* amorphous multicomponent oxide with In, Ga and Zn cations in a mole ratio of 5:1:3, O atom (bonded to 3 In; to 3 In and 1 Ga without the defect; 3.00 Å from the defect) at an O vacancy holding two H (charge 0; as two H on metals; the missing O was bonded to 3 In and 1 Zn; nearest metals In at 1.9 Å, In at 2.5 Å, In at 2.5 Å, Zn at 2.6 Å and In at 3.6 Å): DFT-r2SCAN (remark: such values missed their lab check; a learned potential made the glass) ¹⁷O quadrupole coupling C_Q (eQV_zz/h) 3.09 MHz, EFG asymmetry parameter η 0.69
* amorphous InGaZnO4 quenched at 270 K/ps, O atom (of a hydroxyl; neighbours Zn at 1.99 Å (which has 4 O), In at 2.17 Å (6 O), In at 2.45 Å (6 O); H at 1.006 Å; 1.01 Å from the defect) at interstitial H (charge -1; as a hydroxyl; nearest metals Ga at 2.5 Å, Zn at 2.6 Å, Zn at 2.7 Å, In at 2.7 Å and Zn at 2.8 Å): DFT-r2SCAN (remark: such values missed their lab check; a learned potential made the glass; it may ionize in a larger cell; metals trap two of the electrons, and in HSE06 such forms are almost never as stable as charge +1; includes a lasting rearrangement of the glass) ¹⁷O quadrupole coupling C_Q (eQV_zz/h) -3.89 MHz, EFG asymmetry parameter η 0.52
* amorphous multicomponent oxide with In, Ga and Zn cations in a mole ratio of 2:1:2, O atom (bonded to 2 In, 1 Ga and 1 Zn; 3.56 Å from the defect) at interstitial H (charge -1; as a hydroxyl; nearest metals Zn at 2.5 Å, In at 2.7 Å, Ga at 2.7 Å, Ga at 2.9 Å and Ga at 3.0 Å): HSE06 on r2SCAN geometries (remark: such values missed their lab check; a learned potential made the glass; it may ionize in a larger cell; metals trap two of the electrons, and in HSE06 such forms are almost never as stable as charge +1; includes a lasting rearrangement of the glass) ¹⁷O quadrupole coupling C_Q (eQV_zz/h) 2.44 MHz
* amorphous Ga-Zn oxide (Ga:Zn = 1:5), O atom (neighbours Zn at 1.90 Å (which has 4 O), Zn at 1.94 Å (3 O), Zn at 2.01 Å (4 O), Zn at 2.06 Å (3 O); 2.82 Å from the defect) at an O vacancy (charge 0; the missing O was bonded to 4 Zn; nearest metals Zn at 1.5 Å, Zn at 1.7 Å, Zn at 2.0 Å, Zn at 2.1 Å and Zn at 2.8 Å): DFT-r2SCAN (remark: such values missed their lab check; a learned potential made the glass; the sign means little, as η is near 1) ¹⁷O quadrupole coupling C_Q (eQV_zz/h) -2.91 MHz, EFG asymmetry parameter η 0.91
* amorphous multicomponent oxide with In, Ga and Zn cations in a mole ratio of 1:3:2, O atom (bonded to 1 In, 1 Ga and 2 Zn at 1.91 to 2.20 Å), melt-quench model no. 7, without defects: LAK on r2SCAN geometries (remark: such values missed their lab check; a learned potential made the glass) ¹⁷O quadrupole coupling C_Q (eQV_zz/h) -2.96 MHz
* amorphous multicomponent oxide with In, Ga and Zn cations in a mole ratio of 4:2:3, O atom (bonded to 1 In, 2 Ga and 1 Zn; 2.98 Å from the defect) at an O vacancy (charge 0; the missing O was bonded to 2 In and 1 Ga; nearest metals Ga at 1.6 Å, In at 1.8 Å, In at 1.9 Å, In at 3.1 Å and Ga at 3.3 Å): LAK on r2SCAN geometries (remark: such values missed their lab check; a learned potential made the glass) ¹⁷O quadrupole coupling C_Q (eQV_zz/h) -3.36 MHz
* amorphous In-Ga-Zn oxide (In:Ga:Zn = 1:1:2), O atom (neighbours Ga at 1.88 Å (which has 4 O), Zn at 1.96 Å (4 O), In at 2.16 Å (4 O), Zn at 2.28 Å (4 O); 2.61 Å from the defect) at an O vacancy holding one H (charge +1; as H on metal; the missing O was bonded to 1 In, 1 Ga and 1 Zn; nearest metals Ga at 1.6 Å, In at 2.1 Å, Zn at 2.4 Å, Zn at 3.2 Å and Zn at 3.3 Å): DFT-r2SCAN (remark: such values missed their lab check; a learned potential made the glass) ¹⁷O quadrupole coupling C_Q (eQV_zz/h) -3.02 MHz, EFG asymmetry parameter η 0.74
* amorphous multicomponent oxide with In, Ga and Zn cations in a mole ratio of 3:1:2, O atom (bonded to 4 In; 2.67 Å from the defect) at an O vacancy (charge +2; the missing O was bonded to 2 In and 2 Zn; nearest metals Zn at 1.9 Å, In at 2.2 Å, In at 2.3 Å, Zn at 2.5 Å and In at 3.6 Å): DFT-r2SCAN (remark: such values missed their lab check; a learned potential made the glass) ¹⁷O quadrupole coupling C_Q (eQV_zz/h) -2.32 MHz, EFG asymmetry parameter η 0.81
* amorphous multicomponent oxide with In, Ga and Zn cations in a mole ratio of 3:2:1, O atom (bonded to 2 In, 1 Ga and 1 Zn; to 1 In, 1 Ga and 1 Zn without the defect; 2.70 Å from the defect) at interstitial H (charge -1; as H on metal; nearest metals In at 1.7 Å, In at 2.0 Å, Ga at 2.6 Å, Ga at 2.7 Å and Ga at 3.5 Å): DFT-r2SCAN (remark: such values missed their lab check; a learned potential made the glass; usually not the lowest form at this charge) ¹⁷O quadrupole coupling C_Q (eQV_zz/h) -4.00 MHz, EFG asymmetry parameter η 0.67
* amorphous multicomponent oxide with In, Ga and Zn cations in a mole ratio of 4:1:1, O atom (bonded to 3 In; 2.92 Å from the defect) at interstitial H (charge -1; as H on metal; nearest metals Zn at 1.7 Å, In at 2.1 Å, Ga at 2.2 Å, In at 3.2 Å and In at 3.7 Å): LAK on r2SCAN geometries (remark: such values missed their lab check; a learned potential made the glass; usually not the lowest form at this charge; includes a lasting rearrangement of the glass) ¹⁷O quadrupole coupling C_Q (eQV_zz/h) 2.98 MHz
* amorphous multicomponent oxide with In, Ga and Zn cations in a mole ratio of 2:1:1, O atom (of a hydroxyl; neighbours In at 2.14 Å (which has 5 O), In at 2.35 Å (6 O), In at 2.41 Å (6 O); H at 0.976 Å; 0.98 Å from the defect) at interstitial H (charge -1; as a hydroxyl; nearest metals In at 2.4 Å, In at 2.6 Å, Zn at 2.6 Å, In at 2.6 Å and In at 3.3 Å): HSE06 on r2SCAN geometries (remark: such values missed their lab check; a learned potential made the glass; it may ionize in a larger cell; metals trap two of the electrons, and in HSE06 such forms are almost never as stable as charge +1) ¹⁷O quadrupole coupling C_Q (eQV_zz/h) -5.15 MHz, EFG asymmetry parameter η 0.74
* amorphous In-Zn oxide (In:Zn = 1:2), O atom (bonded to 1 In and 3 Zn; 3.19 Å from the defect) at an O vacancy holding one H (charge +1; as H on metal; the missing O was bonded to 2 In and 2 Zn; nearest metals Zn at 1.9 Å, In at 2.1 Å, In at 2.3 Å, Zn at 2.9 Å and Zn at 3.5 Å): LAK on r2SCAN geometries (remark: such values missed their lab check; a learned potential made the glass) ¹⁷O quadrupole coupling C_Q (eQV_zz/h) 2.05 MHz
* amorphous ternary oxide containing indium and gallium in a mole ratio of 3 to 1, O atom (bonded to 3 In; 3.29 Å from the defect) at an O vacancy (charge 0; the missing O was bonded to 3 In and 1 Ga; nearest metals Ga at 1.6 Å, In at 1.9 Å, In at 2.4 Å, In at 2.5 Å and In at 3.7 Å): LAK on r2SCAN geometries (remark: such values missed their lab check; a learned potential made the glass) ¹⁷O quadrupole coupling C_Q (eQV_zz/h) 2.42 MHz
* amorphous multicomponent oxide with In, Ga and Zn cations in a mole ratio of 10:1:1, O atom (bonded to 2 In and 1 Ga; 2.96 Å from the defect) at interstitial H (charge +1; as a hydroxyl; nearest metals In at 2.6 Å, In at 2.6 Å, Ga at 2.7 Å, In at 3.1 Å and Zn at 3.2 Å): HSE06 on r2SCAN geometries (remark: such values missed their lab check; a learned potential made the glass) ¹⁷O quadrupole coupling C_Q (eQV_zz/h) 5.43 MHz
* amorphous In-Zn oxide (In:Zn = 1:5), O atom (bonded to 4 Zn; 3.52 Å from the defect) at an O vacancy (charge +2; the missing O was bonded to 4 Zn; nearest metals Zn at 2.0 Å, Zn at 2.4 Å, Zn at 2.4 Å, Zn at 2.5 Å and Zn at 3.2 Å): LAK on r2SCAN geometries (remark: such values missed their lab check; a learned potential made the glass; includes a lasting rearrangement of the glass) ¹⁷O quadrupole coupling C_Q (eQV_zz/h) -2.40 MHz
* amorphous multicomponent oxide with In, Ga and Zn cations in a mole ratio of 1:1:4, O atom (bonded to 1 Ga and 3 Zn; 3.85 Å from the defect) at an O vacancy (charge 0; the missing O was bonded to 1 In, 1 Ga and 1 Zn; nearest metals In at 1.9 Å, Zn at 2.0 Å, Ga at 2.0 Å, Zn at 3.2 Å and Zn at 3.3 Å): HSE06 on r2SCAN geometries (remark: such values missed their lab check; a learned potential made the glass; it may ionize in a larger cell) ¹⁷O quadrupole coupling C_Q (eQV_zz/h) 1.43 MHz
* amorphous multicomponent oxide with In, Ga and Zn cations in a mole ratio of 1:2:1, O atom (bonded to 1 In, 1 Ga and 1 Zn; 3.81 Å from the defect) at an O vacancy holding one H (charge +1; as H on metal; the missing O was bonded to 1 In and 2 Ga; nearest metals Ga at 1.8 Å, In at 1.9 Å, Ga at 2.2 Å, Ga at 3.6 Å and Ga at 3.7 Å): LAK on r2SCAN geometries (remark: such values missed their lab check; a learned potential made the glass; includes a lasting rearrangement of the glass) ¹⁷O quadrupole coupling C_Q (eQV_zz/h) 5.16 MHz
* amorphous multicomponent oxide with In, Ga and Zn cations in a mole ratio of 1:3:6, O atom (bonded to 1 Ga and 2 Zn; to 1 In and 3 Zn without the defect; 2.60 Å from the defect) at interstitial H (charge -1; as a hydroxyl; nearest metals Zn at 2.4 Å, Ga at 2.4 Å, Zn at 2.6 Å, Ga at 2.9 Å and Zn at 3.2 Å): HSE06 on r2SCAN geometries (remark: such values missed their lab check; a learned potential made the glass; it may ionize in a larger cell; metals trap two of the electrons, and in HSE06 such forms are almost never as stable as charge +1; the sign means little, as η is near 1) ¹⁷O quadrupole coupling C_Q (eQV_zz/h) 3.65 MHz
* amorphous multicomponent oxide with In, Ga and Zn cations in a mole ratio of 2:2:1, O atom (bonded to 2 In and 1 Ga; 3.62 Å from the defect) at interstitial H (charge -1; as a hydroxyl; nearest metals Zn at 2.4 Å, Ga at 2.5 Å, In at 2.5 Å, In at 3.0 Å and Ga at 3.2 Å): LAK on r2SCAN geometries (remark: such values missed their lab check; a learned potential made the glass; it may ionize in a larger cell; metals trap two of the electrons, and in HSE06 such forms are almost never as stable as charge +1) ¹⁷O quadrupole coupling C_Q (eQV_zz/h) 3.38 MHz
* amorphous ternary oxide containing indium and zinc in a mole ratio of 5 to 1, O atom (bonded to 3 In and 1 Zn; 2.74 Å from the defect) at an O vacancy holding one H (charge -1; as H on metal; the missing O was bonded to 3 In; nearest metals In at 1.9 Å, In at 2.0 Å, In at 2.4 Å, In at 2.7 Å and Zn at 4.0 Å): DFT-r2SCAN (remark: such values missed their lab check; a learned potential made the glass; the structure isn't a minimum in HSE06; it may ionize in a larger cell; metals trap two of the electrons, and in HSE06 such forms are almost never as stable as charge +1) ¹⁷O quadrupole coupling C_Q (eQV_zz/h) 2.12 MHz, EFG asymmetry parameter η 0.89
* amorphous ternary oxide containing indium and zinc in a mole ratio of 1 to 1, O atom (bonded to 2 In and 2 Zn at 2.03 to 2.34 Å), melt-quench model no. 2, without defects: DFT-r2SCAN (remark: such values missed their lab check; a learned potential made the glass) ¹⁷O quadrupole coupling C_Q (eQV_zz/h) 4.24 MHz, EFG asymmetry parameter η 0.46
* amorphous Ga2O3, O atom (neighbours Ga at 1.96 Å (which has 5 O), Ga at 1.97 Å (5 O), Ga at 2.01 Å (6 O); 2.62 Å from the defect) at interstitial H (charge -1; as H on metal; nearest metals Ga at 1.5 Å, Ga at 3.0 Å, Ga at 3.1 Å, Ga at 3.1 Å and Ga at 3.2 Å): LAK on r2SCAN geometries (remark: such values missed their lab check; a learned potential made the glass; usually not the lowest form at this charge) ¹⁷O quadrupole coupling C_Q (eQV_zz/h) 4.57 MHz, EFG asymmetry parameter η 0.34
* amorphous ternary oxide containing gallium and zinc in a mole ratio of 1 to 1, O atom (bonded to 1 Ga and 2 Zn; to 2 Ga and 1 Zn without the defect; 3.40 Å from the defect) at an O vacancy (charge +2; the missing O was bonded to 1 Ga and 3 Zn; nearest metals Ga at 2.1 Å, Zn at 2.2 Å, Zn at 2.2 Å, Zn at 2.2 Å and Ga at 3.0 Å): LAK on r2SCAN geometries (remark: such values missed their lab check; a learned potential made the glass; includes a lasting rearrangement of the glass) ¹⁷O quadrupole coupling C_Q (eQV_zz/h) 4.29 MHz
* amorphous multicomponent oxide with In, Ga and Zn cations in a mole ratio of 5:1:6, O atom (bonded to 1 In and 2 Zn; 3.02 Å from the defect) at an O vacancy (charge 0; the missing O was bonded to 1 In, 1 Ga and 1 Zn; nearest metals Ga at 1.5 Å, Zn at 1.7 Å, In at 2.4 Å, Zn at 3.2 Å and In at 3.7 Å): DFT-r2SCAN (remark: such values missed their lab check; a learned potential made the glass; the sign means little, as η is near 1) ¹⁷O quadrupole coupling C_Q (eQV_zz/h) 2.43 MHz, EFG asymmetry parameter η 0.99
* amorphous ternary oxide containing indium and zinc in a mole ratio of 1 to 3, O atom (bonded to 1 In and 3 Zn; 2.94 Å from the defect) at an O vacancy (charge 0; the missing O was bonded to 1 In and 3 Zn; nearest metals Zn at 1.8 Å, Zn at 1.8 Å, Zn at 1.8 Å, In at 2.2 Å and Zn at 3.1 Å): HSE06 on r2SCAN geometries (remark: such values missed their lab check; a learned potential made the glass; includes a lasting rearrangement of the glass) ¹⁷O quadrupole coupling C_Q (eQV_zz/h) -1.73 MHz
* amorphous ternary oxide containing gallium and zinc in a mole ratio of 2 to 1, O atom (neighbours Ga at 1.87 Å (which has 4 O), Ga at 1.91 Å (4 O), Zn at 2.03 Å (4 O), Zn at 2.24 Å (4 O); 2.66 Å from the defect) at an O vacancy holding one H (charge +1; as H on metal; the missing O was bonded to 2 Ga and 2 Zn; nearest metals Ga at 1.8 Å, Zn at 2.1 Å, Ga at 2.4 Å, Zn at 2.6 Å and Ga at 3.4 Å): HSE06 on r2SCAN geometries (remark: such values missed their lab check; a learned potential made the glass) ¹⁷O quadrupole coupling C_Q (eQV_zz/h) -3.08 MHz, EFG asymmetry parameter η 0.82